Simulation summary

Formula, Symmetry, Functional, Remark, Result
BaPbO3 (barium metaplumbate), R-3, DFT-r2SCAN, -, highest Γ-point phonon frequency of the simulation cell 536.2 1/cm
Rb2HOCl, P21/m, DFT-r2SCAN, -, highest Γ-point phonon frequency of the simulation cell 3772 1/cm
In2SeBr2Cl2, Fmmm, DFT-HSE06, -, highest Γ-point phonon frequency of the simulation cell 250.4 1/cm; mixing enthalpy with respect to I4/mmm In2SeCl4 and I4/mmm In2SeBr4 0.421 meV/atom
Fe-Ru-Pt compound FeRuPt2, P4/mmm, DFT-HSE06, doubtful, highest Γ-point phonon frequency of the simulation cell 242.9 1/cm